Computed values

(101) surface of α-cristobalite SiO2 with a single-silanol density of 4.9 nm⁻², C atom (in C12H15HfO; bonded to 3 C and Hf; one of 2 alike) of the adsorbed product of the step O-Hf(MeCp)2(OMe)* + H2O + H2O → O-Hf(MeCp)2(OH)* + MeOH + H2O (earlier: Hf(MeCp)2Me(OMe) binds at O-H and loses Me as CH4), θ = 0.61 nm⁻² | HSE06 ΔSCF on r2SCAN+rVV10 geometries (remark: its lab check passed, but had no case like this; the product may have lower forms) | C 1s core-electron binding energy (CEBE) from the adsorbate-free substrate's vacuum level on a scale anchored to one measured line: 290.61 eV